an O_3≡Si• defect near the interface of SiO₂ on the polar faces of 4H-SiC (4.6 Å into the amorphous SiO2 from interface 1, the Si face, (0001), of 4H-SiC against SiO2) was studied in HSE06 (remark: one site in one model; this method missed its lab check), where its vertical (-1 → 0) level relative to the valence band maximum of 4H-SiC equals 1.63 eV, its E(q = 0, geometry of q = -1) − E(q = 0, relaxed geometry) equals 1.48 eV and its mass-weighted displacement ΔQ between charge states 0 and -1 equals 2.3 amu^½ Å.